r2SCAN meta-GGA predicts that LiZrPtIn [No. 216] has a shear elastic modulus of 70 GPa and a Young's modulus of 177 GPa.

r2SCAN meta-GGA predicts that Ba2CdTaO6 [No. 225] has a formation energy from the elements of -2.7 eV/atom.

HSE06 hybrid DFT gives ZnAl2S4 [No. 82] a formation energy from the elements of -1.2 eV/atom.

r2SCAN meta-GGA predicts that Pb3CdO4 [No. 218] has a computed bandgap energy of 0.0 eV.

r2SCAN+rVV10 gives Mg3VS4 [No. 166] a magnetization M of 0.0 μ_B/atom.

r2SCAN+U predicts that Ag2Ni4Mn3Fe(PO4)6 [No. 5] (remark: the magnetic order is undecided) has a magnetization M of 0.2 μ_B/atom.

r2SCAN meta-GGA predicts that the (1 1 2) face of CaPt2Be2 [No. 139] has a workfunction of 3.8 eV.

r2SCAN meta-GGA gives BaSrLa4Be2O10 [No. 4] a fraction of the positive contribution to thermal expansion canceled by modes with negative Grüneisen parameters at 300 K (r2SCAN) of 0.00 %, an orientationally averaged coefficient of linear thermal expansion α_L at 300 K from fully quasiharmonic r²SCAN calculations of 12.7 ppm/K and a thermal expansion mismatch (r2SCAN mean α_L at 300 K vs. 17 × 10⁻⁶/K) of 5.3 ppm/K.

HSE06 hybrid DFT gives Pb2HfSnO6 [R3] a computed minimum direct energy gap of 4.36 eV.

r2SCAN meta-GGA predicts that the (0 0 1) face of Pb2FeRuO6 [No. 107] (remark: may be polar) has a surface energy γ of 1.0 J/m2.

Boltzmann equation in PET-OMat, on a structure that the potential relaxed and DFT didn't gives CsGdO2 [No. 194] (temperature: 300) a direction-averaged lattice thermal conductivity at 300 K from the phonon BTE with a machine-learning interatomic potential of 3.93 W/mK, a largest eigenvalue of the κ_l tensor at 300 K (MLIP + BTE) of 4.59 W/mK, a MLIP-BTE phonon thermal conductivity at 300 K, minimised over all directions of 2.61 W/mK, an anisotropy factor κ_lat(max)/κ_lat(min) at T = 300 K from the BTE with MLIP force constants of 1.76, a MLIP-BTE average κ_lat at 300 K with no isotope scattering of 3.94 W/mK and an average phonon linewidth-to-frequency ratio at 300 K from the Boltzmann transport equation with a machine-learned interatomic potential of 4.48 %.

In the lab, Be2GeO4 (R-3) shows a density of 3.868 g/cm³. r2SCAN meta-GGA gives Be2GeO4 [No. 82] a volumetric mass density of 4.02 g/cm3, an energy relative to the most stable decomposition products of 87 meV per atom and an atomisation energy per atom of 5.64 eV/atom.

an independent-particle absorption spectrum (r2SCAN+U, shifted to HSE06's gap) gives LiPdCrO4 [P4122] (gap: HSE06, wavelength: 589, thickness: 200) a computed absorption onset offset E_onset − E_g of 0.15 eV, a real refractive index (589 nm) of 2.57 and a Δn(589 nm) of 0.054.

r2SCAN+rVV10 gives the (0 0 1) face of TiSiTe [No. 129] a workfunction of 5.0 eV.

HSE06 hybrid DFT gives Zn7O6S [No. 5] (temperature: 300) a BTE-calculated κ_latt in the direction of easiest heat flow at 300 K (DFT-HSE06) of 26.06 W/mK, a κ_L,avg (300 K, isotopically pure, BTE, HSE06) of 25.83 W/mK, a relative contribution of four-phonon processes to the scattering of heat-carrying modes at 300 K, from the Boltzmann transport equation with HSE06 of 8.2 %, a mean free path above which phonons carry half of the heat at 300 K (Boltzmann transport, HSE06) of 207.5 nm, a HSE06 lattice thermal conductivity in the a direction at 300 K from the phonon BTE of 26.02 W/mK and a phononic thermal conductivity κ_ph parallel to the crystallographic b axis at 300 K from the BTE at the HSE06 level of 24.29 W/mK.

r2SCAN meta-GGA gives the (0 1 0) face of Cu3Ti-type Cu3Sn a surface energy γ of 1.0 J/m2.

r2SCAN meta-GGA predicts that the (11-22) face of BaGe3 [No. 194] has a surface energy γ of 0.4 J/m2.

Slack's formula on r2SCAN's elastic constants predicts that RaPbF6 [No. 148] has a Slack-model lattice thermal conductivity κ_L at 300 K of 2.2 W/mK.

r2SCAN meta-GGA predicts that Pa2Ru4ZnSn [No. 123] has a volume per atom of 18 Å3/atom.

r2SCAN meta-GGA gives Ni3Be2Si4 [No. 44] a formation energy from the elements of -0.3 eV/atom.

r2SCAN+U gives WO2 [No. 225] (temperature: 300) a four-phonon contribution to the total scattering of heat-carrying phonons at 300 K (r2SCAN+U) of 2 % and a r2SCAN+U BTE phonon MFP at 50% thermal conductivity accumulation at 300 K of 69.6 nm.

DFT (PBEsol) gives Ni2BeSi [No. 225] a shear elastic modulus of 78 GPa and a Young's modulus of 210 GPa.

When KReO4 (I41/a) is measured, the formation enthalpy is -264.02 kcal/mol (298 K). r2SCAN meta-GGA gives KReO4 [I41/amd] a formation energy from the elements of -2.0 eV/atom.

As measured, GaSe (phase not stated) has a band gap of 1.95 eV (single crystal, 298 K, indirect). HSE06+D3 predicts that GaSe [No. 164] has a computed bandgap energy of 1.6 eV.